HISS run on a regular Si atom (as a self-trapping site) near the interface of Si4O5N2 on Si(001), 0.6 Å into the amorphous Si4O5N2 from interface 1, at a site bonded to 1 N + 3 O, Fermi level at the VBM of Si (remark: one site in one model; not checked against measurements) finished: formation energy for charge 0 with the neutral as-built site as zero = 0.00 eV
HSE06 run on regular carbon-carbon bond close to the polar-face 4H-SiC/SiO2 interface in model 4, 1.1 Å into the 4H-SiC from interface 1, the Si face, (0001), of 4H-SiC against SiO2, at a site bonded to 1 C + 3 Si, Fermi level at the VBM of 4H-SiC (remark: one site in one model; not checked against measurements) finished: formation energy for charge 0 with the neutral as-built site as zero = 0.00 eV, formation energy for charge -1 with the neutral as-built site as zero = 4.35 eV, formation energy for charge -2 with the neutral as-built site as zero = 8.06 eV
HSE06 run on normal Si-Si bond in the near-interface region of SiO2 on (110)-oriented Si (model 2), 1.8 Å into the Si from interface 2, at a site bonded to 1 O + 3 Si, Fermi level at the VBM of Si (remark: one site in one model; not checked against measurements) finished: formation energy for charge 0 with the neutral as-built site as zero = 0.00 eV
HISS run on regular Ga atom (as a self-trapping site) near the interface of amorphous SiO2 on amorphous InGaZnO4 (model 2), 4.2 Å into the amorphous InGaZnO4 from interface 1, at a site bonded to 4 O, Fermi level at the VBM of amorphous InGaZnO4 (remark: one site in one model; not checked against measurements) finished: formation energy for charge 0 with the neutral as-built site as zero = 0.00 eV
HSE06 run on a regular Ge-Ge bond near the interface of GeO2 on Ge(001), 1.1 Å into the Ge from interface 1, at a site bonded to 3 Ge + 1 O, Fermi level at the VBM of Ge (remark: one site in one model; not checked against measurements) finished: formation energy for charge 0 with the neutral as-built site as zero = 0.00 eV
HSE06 run on normal Si-Si bond near the interface between SiO2 and Si0.75Ge0.25(001) strained to the Si lattice constant, 1.6 Å into the Si0.75Ge0.25 from interface 1, at a site bonded to 1 O + 3 Si, Fermi level at the VBM of Si0.75Ge0.25 (remark: one site in one model; not checked against measurements) finished: formation energy for charge +2 with the neutral as-built site as zero = 1.42 eV, formation energy for charge +1 with the neutral as-built site as zero = 1.12 eV, formation energy for charge 0 with the neutral as-built site as zero = 0.00 eV
HISS run on regular Si atom (as a self-trapping site) near the interface of HfO2/SiO2 on Si0.75Ge0.25(001) strained to Si, 0.9 Å into the amorphous SiO2 from interface 3, the second interface of SiO2 with HfO2, at a site bonded to 4 O, Fermi level at the VBM of Si0.75Ge0.25 (remark: one site in one model; not checked against measurements) finished: formation energy for charge 0 with the neutral as-built site as zero = 0.00 eV
HSE06 run on normal Si-Si bond near the interface between SiO2 and Si0.5Ge0.5(001) strained to the Si lattice constant, 1.6 Å into the Si0.5Ge0.5 from interface 1, at a site bonded to 1 Ge + 1 O + 2 Si, Fermi level at the VBM of Si0.5Ge0.5 (remark: one site in one model; not checked against measurements) finished: formation energy for charge +1 with the neutral as-built site as zero = 1.39 eV, formation energy for charge 0 with the neutral as-built site as zero = 0.00 eV